Computed values

amorphous MgAl2O4, one H2 molecule, at one cell's bottleneck, in a ring of 4 Al, 1 Mg and 5 O atoms, centred 1.55 Å from the nearest atom of the undisturbed glass, closest contact H to O 1.89 Å
functional: rev-vdW-DF2 on r2SCAN+rVV10 geometries
remark: not checked against measurements; a learned potential made the glass
barrier to permeation (highest point of the easiest path through the glass, relative to the free gas): 1.83 eV
barrier to diffusion (highest point of the easiest path through the glass, relative to the lowest site): 1.82 eV

amorphous Y2Si2O7, one Ne atom, at one cell's bottleneck, in a ring of 2 Y, 2 Si and 4 O atoms, centred 1.53 Å from the nearest atom of the undisturbed glass, closest contact Ne to O 2.32 Å
functional: rev-vdW-DF2 on r2SCAN+rVV10 geometries
remark: not checked against measurements; a learned potential made the glass; bonds of the glass change
barrier to permeation (highest point of the easiest path through the glass, relative to the free gas): 2.25 eV
barrier to diffusion (highest point of the easiest path through the glass, relative to the lowest site): 2.19 eV

amorphous-phase MgSiO$_3$, one Ne atom, at one cell's bottleneck, in a ring of 4 Mg, 1 Si and 5 O atoms, centred 2.02 Å from the nearest atom of the undisturbed glass, closest contact Ne to Mg 2.27 Å
functional: rev-vdW-DF2 on r2SCAN+rVV10 geometries
remark: not checked against measurements; a learned potential made the glass; bonds of the glass change; counted from a lower form of the glass
barrier to permeation (highest point of the easiest path through the glass, relative to the free gas): 1.58 eV
barrier to diffusion (highest point of the easiest path through the glass, relative to the lowest site): 1.63 eV

amorphous-phase ZnSnO$_3$, one H2 molecule, closest guest–host pair H···Zn at 1.87 Å, in one cell's bottleneck centred 1.38 Å from the nearest atom of the glass without the guest
functional: r2SCAN on r2SCAN+rVV10 geometries
remark: not checked against measurements; a learned potential made the glass; bonds of the glass change; for the intact gas, which may also react with the glass; the gas reacts beyond the saddle; the energy may include a settling of the glass
barrier to permeation (highest point of the easiest path through the glass, relative to the free gas): 1.74 eV
barrier to diffusion (highest point of the easiest path through the glass, relative to the lowest site): 1.35 eV

SiOₓ (amorphous, x = 1.5, cell formula Si$_{44}$O$_{66}$), one triplet O2 molecule, at one cell's bottleneck, in a ring of 7 Si and 5 O atoms, centred 1.99 Å from the nearest atom of the undisturbed glass, closest contact O to O 2.43 Å
functional: rev-vdW-DF2 on r2SCAN+rVV10 geometries
remark: not checked against measurements; the glass is a bond-switching model; the search can miss sites where the gas takes an electron or reacts
barrier to permeation (highest point of the easiest path through the glass, relative to the free gas): 1.08 eV
barrier to diffusion (highest point of the easiest path through the glass, relative to the lowest site): 1.35 eV